First-principles data

## amorphous SiO2 with 4.1 F per nm², Cl atom (bonded to Hf; one of 4 alike) of intact adsorbed HfCl4, coverage 0.69 per nm²
r²SCAN+rVV10 results
remark: one small patch, and a learned potential made the glass; the surface is metastable, as it has a lower form
Cl-Hf bond distance: 2.30 angstrom
height above the topmost non-hydrogen atom of the adsorbate-free surface: 1.0 angstrom

## SiClF adsorbed on the Si-terminated (10-11) surface of hexagonal MoSi2
optB88-vdW//rev-vdW-DF2 results
remark: the same calculation in rev-vdW-DF2 missed its lab check; some starts fell apart, so it may be short-lived
formation energy (gas-phase reference states: HF, SiH4, HCl, H2): -2.96 eV

## Pt2 cluster on Cu(100), lowest heaped or upright form
r²SCAN+rVV10 results
minimum intra-cluster Pt-Pt bond length: 2.35 angstrom
shortest adsorbate–Cu(surface) distance: 2.43 angstrom
overall charge state of the cluster from Bader charge analysis: -0.63 e
net spin magnetisation of the cluster by Hirshfeld partitioning: 0.9 Bohr magnetons
E_adh, frozen free-cluster reference (positive = bound): 4.45 eV

## β-Si3N4(0001) with 6.0 OH/nm² and 6.0 NH/nm², reaction O-H* + hexyne → O-(hexyne·H)* (hexyne = 3-hexyne), 1.50 nm² cell
rev-vdW-DF2//r²SCAN+rVV10 results
remark: not checked against measurements; the slab has a lower form
energy change from isolated reactants to adsorbed products, surface annealed: -1.39 eV

## CH3Cl(ads) on NiSi(111) with Ni/Si termination
detailed balance with unit sticking on optB88-vdW//rev-vdW-DF2 results
remark: the same calculation in rev-vdW-DF2 missed its lab check on binding energies
log10 k_des (s⁻¹) at 200 °C: 10.7
log10 k_des (s⁻¹) at 300 °C: 11.3
log10 k_des (s⁻¹) at 400 °C: 11.7

## reaction AlH3(NH3)(g) → AlH3(g) + NH3(g)
CCSD(T)//ωB97X-D3(BJ) results
remark: not checked against measurements
bond dissociation energy at 0 K: 1.13 eV

## two-atom system of uncharged N and La in free space, lowest electronic state found, relative to the separate atoms
scalar-relativistic r²SCAN results
remark: not checked against measurements
interaction energy ΔE_int at 0.5 Å: 775.3 eV
interaction energy ΔE_int at 0.6 Å: 440.4 eV
interaction energy ΔE_int at 0.7 Å: 266.3 eV

## gaseous Zr(NEtMe)3⁻, singlet, anion of: tris(ethylmethylamido)zirconium
ωB97X-D3(BJ) results
remark: more diffuse functions might bind the anion more
minimum Zr–N distance between central atom and ligand: 2.076 angstrom
center-to-ligand d_max(Zr–N): 2.087 angstrom
minimum bond angle θ(N–Zr–N): 115 deg
maximum N–Zr–N valence angle: 125 deg

## cubic InP (F-43m), P self-interstitial, charge +2, spin 1/2, about C3v symmetry, nucleus: In with 4 P at 2.53 to 2.75 Å, 5.04 Å from the atom with the most spin, mean of 3 alike
r²SCAN on HSE06 geometries results
remark: this charge is never the stable one
Voronoi spin population of the atom: 0.006 electrons

## reaction Ir(C2H4)(Cp)* → Ir(C2H4)* + (Cp)* on Ir(211)
rev-vdW-DF2 results
remark: this method missed its lab check; no saddle, as the path falls straight to the products
energy of the highest point on the proposed path relative to the adsorbed reactant: 0.03 eV

## two-atom system of uncharged Sc and Pd in free space, lowest electronic state found
scalar-relativistic r²SCAN results
relative energy E_rel of the second-lowest vs. the lowest electronic configuration found at 2 Å: 0.13 eV

## N_O in a-InGaZnO4, mean over 4 sites with 2 In + 1 Ga + 1 Zn around the defect's anion, Fermi level at the conduction band minimum, against ½N2 and ½O2
HSE06 results
remark: a learned potential made the glass; not checked against measurements, and a related check on crystals missed
formation energy at charge -1: 3.88 eV

## fourth transition state in the aqueous cleavage of the Si-N bond of Si(NHSiH3)F2-NHSiH3 (a cluster model of silicon nitride) by HF with H3O⁺, 3 further explicit waters, etchant at 1 mol/L, its parts already together, associative path; at this point: Si-O forms
ωB97M-V/SMD//B3LYP-D4 results
Wiberg bond index (WBI) for the Si-N bond to the departing group: 0.54
IAO-derived charge of the silicon center: 1.98 e
net atomic charge of the leaving N from IAO population analysis: -0.95 e
WBI(Si–O, forming): 0.05

## Si(100)-(2×1), with one H on each dimer atom, reaction Si-H* + Si(OEt)4 → Si-Si(OEt)3* + EtOH (ligand exchange on a hydrogen-ended surface), 1.18 nm² cell
ωB97M-V//r²SCAN+rVV10 results
remark: not checked against measurements; crowded by its periodic images; the saddle covers only part of the step
Ea (relative to the adsorbed state): 2.13 eV
relative energy of the transition state (zero = separated reactants): 1.45 eV
reverse activation energy from the adsorbed products: 1.22 eV
Ea,overall incl. desorption (largest energy increase from any state to a later one): 2.13 eV

## amorphous Al2O3 with 7.2 OH per nm², surface O atom (bonded to H and 2 Al; donating an H bond to O; 2.4 Å below the adsorbate-free surface's top heavy atom) beside adsorbed atomic O, coverage 0.90 per nm²
PBEsol ΔSCF on r²SCAN+rVV10 geometries results
remark: one small patch, and a learned potential made the glass; the surface is metastable, as it has a lower form; at best metastable, as a reacted form is lower; a bond of the surface opens
O 1s BE (vs. E_vac of the adsorbate-free surface, one-point calibration to experiment): 537.60 eV
O 1s core-level shift with respect to the substrate line: 1.56 eV

## bare W(110), reaction Mo(NtBu)2(NMe2)2 → Mo(NtBu)2(NMe2)* + NMe2* (Mo(NtBu)2(NMe2)2 = bis(tert-butylimido)bis(dimethylamido)molybdenum) at a full inhibitor layer of trimethoxy(propyl)silane (bound by Si(nPr)(OMe)3 → SiC5H13O2* + CH2O* + ½ H2; 2.0 per nm²), less one molecule per cell,, 1.48 nm² cell, gas at 10 Pa
transition-state theory on rev-vdW-DF2//r²SCAN+rVV10 results
remark: not checked against measurements; a higher saddle may lie on the way; an unconfirmed saddle; the reference layer relaxed to a lower form; with estimated vibrations
kB T² d ln k/dT for the reaction from the adsorbed state at 250 °C: 0.48 eV
log10 of the first-order rate constant for reaction of the adsorbed species, in s⁻¹, at 250 °C: 8.4
log10 kr (reverse reaction, kr in s⁻¹) at 250 °C: 8.9
log10 of the forward turnover frequency in s⁻¹ at 250 °C, neglecting the reverse reaction: 2.8